formula, space group, system, theory, remark, result, experiment
iron(III) vanadate-IV (001) surface, -, 7.1 Å film, HISS, not the ground state, computed band gap 2.89 eV, "bulk FeVO4 (phase I, P-1): band gap 2.1 eV"
tetragonal C₄LaN₈RbSi, #82, "neutral vacant C site, 30-atom cell, from the pure elements", MACE-MPA-0 (machine-learned potential), -, formation enthalpy 2.11 eV, -
orthorhombic CaCuLaNi (010) surface, #38, 3.9 Å film, HSEsol, -, computed band gap 0.00 eV, -
monoclinic ordered InP₀.₆₂₅Sb₀.₃₇₅, #6, "Te at the Sb position (site 1 of 3), 1 in 6", DFT (PBEsol), -, computed ε(lowest unoccupied) − ε(highest occupied) 0.000 eV, -
rhombohedral FeMn₂Ni₃Pd₃, #155, -, MACE-MPA-0 (machine-learned potential), not the ground state, S-wave velocity of the polycrystalline material 2.504 km/s; Debye temperature from elastic constants 350.8 K, -
tetragonal In₂IrO₆ (001) surface, #136, 9.8 Å film, r2SCAN meta-GGA, -, ⟨dNN⟩ 1.963 Å; separation of the film's two opposite outermost atomic planes 7.877 Å; shortest interatomic distance 1.911 Å, -
tetragonal Ba₃Mg₂Zn (110) surface, #123, 11.6 Å film, r2SCAN meta-GGA, -, vacuum work function 2.43 eV, -
tetragonal AuGe₂Zr₂ (100) surface, #127, 3.4 Å film, r2SCAN+SOC, -, vacuum work function 4.68 eV, -
monoclinic As₅Ga₃In₃P, #8, -, HSE06 hybrid DFT, -, computed widest DOS gap near the Fermi level EF 0.775 eV; computed ε(lowest unoccupied) − ε(highest occupied) 0.775 eV, -
orthorhombic ordered CdSe₀.₅Te₀.₅ (100) surface, #31, 8.9 Å film, HSE06@PBE, -, electron affinity 3.91 eV, -
rhombohedral ordered Mg₀.₂Hg₀.₈Te, #160, "neutral vacant Te site (site 4 of 5), 40-atom cell", r2SCAN meta-GGA, doubtful: the result may have an error that comes from the set-up or the analysis, average outward relaxation of the first-neighbor shell around the defect -0.456 Å, -
monoclinic GaPt₂Si (001) surface, #11, 18.7 Å film, DFT-LDA, -, "near-Fermi-level density of states (DOS, window half-width ≈ 0.2 eV) 0.314 states/eV per atom", -
tetragonal barium tungsten oxide, -, "Sc at the Ba position, 1 in 8", MN15, -, computed widest DOS gap near the Fermi level EF 4.101 eV; computed ε(lowest unoccupied) − ε(highest occupied) 2.921 eV; total spin moment per cell 1 μ_B; max. atomic spin moment ms 0.669 μ_B, -
tetragonal Ge₁₁Si, #115, "neutral Ge interstitial, 24-atom cell", r2SCAN meta-GGA, -, computed ε(lowest unoccupied) − ε(highest occupied) 0.000 eV, -
tetragonal Co₂TaTi, #123, "neutral vacant Co site, 32-atom cell", HSE06 hybrid DFT, -, "near-Fermi-level density of states (DOS, window half-width ≈ 0.4 eV) 0.375 states/eV per atom", -
GaSe, P-6m2, "Ti substituting for Ga (site 1 of 2), 1 in 16", HSE06 hybrid DFT, -, computed ε(lowest unoccupied) − ε(highest occupied) 1.362 eV; total spin moment per cell 1 μ_B; max. atomic spin moment ms 0.883 μ_B, -
CaRhGe2, C2/m, "Ru substituting for Rh, 1 in 8", r2SCAN+D3(BJ)-ATM+SOC, -, "near-Fermi-level density of states (DOS, window half-width ≈ 0.4 eV) 0.491 states/eV per atom", -
tetragonal BP (boron monophosphide), #136, -, PET-MAD-S 1.6 (machine-learned potential), -, shear modulus (VRH average) 128.5 GPa; Young's modulus (Voigt–Reuss–Hill average) 302.7 GPa; c11 318.5 GPa; c12 83.11 GPa; c13 48.70 GPa; c33 417.0 GPa, "BP (F-43m): shear modulus 136 GPa, Young's modulus 324 GPa"
Hf4SSe6Te, Cm, -, HSE06+D3, -, computed minimum direct energy gap 0.849 eV, -
orthorhombic Sc₃Se (001) surface, #63, 4.2 Å film, MACE-MPA-0 (machine-learned potential), -, surface energy γ 1.32 J m⁻², -
monoclinic F₆HHgLi₂ (100) surface, #12, 11.2 Å film, DFT (PBEsol), -, electron affinity 7.69 eV, -
cubic Cr₄HfNb, #216, "Co at the Cr position, 1 in 16", r2SCAN+rVV10, -, substitutional energy 0.11 eV, -
cubic AlCoPdSc, #216, -, SevenNet-l3i5 (machine-learned potential), without LO-TO splitting, highest Γ-point phonon frequency 258 cm⁻¹, -
VIr3, Pm-3m, "Ti substituting for Ir, 1 in 24", r2SCAN meta-GGA, -, "near-Fermi-level density of states (DOS, window half-width ≈ 0.4 eV) 0.622 states/eV per atom", -
monoclinic Al₃Ga₂O₈, #12, "N at the O position (site 1 of 3), 1 in 16", mBEEF, -, "near-Fermi-level density of states (DOS, window half-width ≈ 0.4 eV) 0.459 states/eV per atom", -
monoclinic AsRuSb (010) surface, #14, 6.4 Å film, DFT (PBEsol), -, surface energy γ 1.35 J m⁻², -
monoclinic Al₄NiSc, #11, "Ga at the Al position (4-fold site), 1 in 16", DFT (PBEsol), -, substitutional energy 0.03 eV, -
monoclinic In₂Li₂S₆Si, #9, "neutral vacant In site (site 2 of 2), 44-atom cell, from the pure elements", r2SCAN meta-GGA, -, formation enthalpy 4.63 eV, -
C40 tantalum disilicide, #181, -, PET-OMat-S (machine-learned potential), -, ΔEf -0.47 eV/atom, formation enthalpy -28 kcal/mol (C40)
orthorhombic NiRhV₂, #63, -, DFT (PBEsol), -, volume 12.4 Å3/atom, -
Y-124 (Y-124), -, "Li at the Cu position (site 1 of 2), 25% Li", r2SCAN meta-GGA, -, unit-cell edge length a 3.849 Å; b 26.78 Å; c 3.835 Å; mean dopant–neighbour distance over the 4 closest atoms 1.955 Å; atomic volume change ΔΩ/Ω0 -1.699 %, -
TaW₃, -, "(010) thin film, about 9 Å thick ({110} on the underlying cubic axes), with Mo for the outermost Ta", r2SCAN meta-GGA, -, vacuum work function 4.76 eV, -